* TbSn3Bi5 in P4/nmm: r2SCAN+rVV10 V/N 31.9 Å³ per atom
* GeSiS in P4/mmm: r2SCAN+rVV10 V/N 26.2 Å³ per atom